{"formula": "AuLiO6Sr3", "sg": "R-3c", "xc": "r2SCAN", "electron density of states mass [m_e]": 7.5, "effective density of conduction states at 300 K [per cm³]": 5.2e+20, "distance to the next conduction band [eV]": 0.00, "hole mass [m_e]": 3.1, "hole density of states mass [m_e]": 5.9, "effective density of valence states at 300 K [per cm³]": 3.6e+20}
{"formula": "CuNa2O6Pt2", "sg": "C2/m", "xc": "r2SCAN", "distance to the next valence band of its spin [eV]": 0.46}